Simulation summary

| crystal | space group | method | result |
|---|---|---|---|
| C12H20Cl2N2OPt | P-1 | r2SCAN + spin-orbit coupling | valence-band spin splitting 0.00 meV; valence-band linear Rashba/Dresselhaus spin-splitting coefficient 0.00 eV Å; spin splitting of the conduction band 0.00 meV; coefficient α of the linear-in-k spin splitting in the conduction band 0.00 eV Å |
| SrZn2WN4 (strontium zinc tungsten nitride) | I-42m | r2SCAN + spin-orbit coupling | valence-band spin splitting 0.00 meV; valence-band linear Rashba/Dresselhaus spin-splitting coefficient 0.06 eV Å; spin splitting of the conduction band 0.00 meV |
| NaZnPOS3 | P1 | r2SCAN + spin-orbit coupling | valence-band spin splitting 1 meV; spin splitting of the conduction band 9 meV |
| Sr2PdTeO6 | C2/m | r2SCAN + spin-orbit coupling | valence-band spin splitting 0.00 meV; valence-band linear Rashba/Dresselhaus spin-splitting coefficient 0.00 eV Å; spin splitting of the conduction band 0.00 meV; coefficient α of the linear-in-k spin splitting in the conduction band 0.00 eV Å |
| Ag2GeTe3 | Cmc21 | r2SCAN + spin-orbit coupling | valence-band spin splitting 180 meV; valence-band linear Rashba/Dresselhaus spin-splitting coefficient 2.8 eV Å; spin splitting of the conduction band 66 meV; coefficient α of the linear-in-k spin splitting in the conduction band 1.9 eV Å |
| BaP2TeS8 | R-3 | r2SCAN + spin-orbit coupling | valence-band spin splitting 0.00 meV; valence-band linear Rashba/Dresselhaus spin-splitting coefficient 0.00 eV Å; spin splitting of the conduction band 0.00 meV; coefficient α of the linear-in-k spin splitting in the conduction band 0.00 eV Å |
| BiMg2VO6 (bismuth magnesium vanadium oxide) | Pnma | r2SCAN + spin-orbit coupling | valence-band spin splitting 0.00 meV; valence-band linear Rashba/Dresselhaus spin-splitting coefficient 0.00 eV Å; spin splitting of the conduction band 0.00 meV; coefficient α of the linear-in-k spin splitting in the conduction band 0.00 eV Å |
| Cs2AuBrF8 | Immm | r2SCAN + spin-orbit coupling | valence-band spin splitting 0.00 meV; valence-band linear Rashba/Dresselhaus spin-splitting coefficient 0.00 eV Å; spin splitting of the conduction band 0.00 meV; coefficient α of the linear-in-k spin splitting in the conduction band 0.00 eV Å |
| TTCP (TetCP) | - | r2SCAN + spin-orbit coupling | valence-band spin splitting 0.00 meV; spin splitting of the conduction band 0.00 meV |
| NaCaAlSi2O7 | Cmm2 | r2SCAN + spin-orbit coupling | valence-band spin splitting 1 meV; spin splitting of the conduction band 0.00 meV |
| Bi6UO12 (bismuth uranium oxide) | R-3 | r2SCAN + spin-orbit coupling | valence-band spin splitting 0.00 meV; valence-band linear Rashba/Dresselhaus spin-splitting coefficient 0.00 eV Å; spin splitting of the conduction band 0.00 meV; coefficient α of the linear-in-k spin splitting in the conduction band 0.00 eV Å |
| CsSrCdBr5 (cesium strontium cadmium bromide) | C2/c | r2SCAN + spin-orbit coupling | valence-band spin splitting 0.00 meV; valence-band linear Rashba/Dresselhaus spin-splitting coefficient 0.00 eV Å; spin splitting of the conduction band 0.00 meV; coefficient α of the linear-in-k spin splitting in the conduction band 0.00 eV Å |
| Sr2MgWO6 (strontium magnesium tungstate) | P21/c | r2SCAN + spin-orbit coupling | valence-band spin splitting 0.00 meV; valence-band linear Rashba/Dresselhaus spin-splitting coefficient 0.00 eV Å; spin splitting of the conduction band 0.00 meV; coefficient α of the linear-in-k spin splitting in the conduction band 0.00 eV Å |
| Cs3In3(PO4)4 | C2/c | r2SCAN + spin-orbit coupling | valence-band spin splitting 0.00 meV; valence-band linear Rashba/Dresselhaus spin-splitting coefficient 0.00 eV Å; spin splitting of the conduction band 0.00 meV; coefficient α of the linear-in-k spin splitting in the conduction band 0.00 eV Å |
| Sr2PtHfO6 (strontium platinum hafnium oxide) | Fm-3m | r2SCAN + spin-orbit coupling | valence-band spin splitting 0.00 meV; valence-band linear Rashba/Dresselhaus spin-splitting coefficient 0.00 eV Å; spin splitting of the conduction band 0.00 meV; coefficient α of the linear-in-k spin splitting in the conduction band 0.00 eV Å |
| BSeF | Pm | r2SCAN + spin-orbit coupling | valence-band spin splitting 11 meV; valence-band linear Rashba/Dresselhaus spin-splitting coefficient 0.40 eV Å; spin splitting of the conduction band 0.00 meV |